Simulation summary

corundum (Al2O3), germanium dopant on an aluminum site complexed with a hafnium dopant on an aluminum site, charge +1, spin 1/2, about C3 symmetry, nucleus: O with 4 Al at 1.86 to 1.98 Å, 4.91 Å from the atom with the most spin, mean of 3 alike; HSE06 (remark: this charge is never the stable one); ¹⁷O principal hyperfine coupling constant (smallest in magnitude) -2.79 MHz; oxygen-17 hyperfine interaction tensor eigenvalue with the middle absolute value -2.80 MHz; ¹⁷O HFC principal value Aii (greatest in magnitude) -5.31 MHz; core correction A1c to the ¹⁷O Fermi-contact hyperfine coupling 0.55 MHz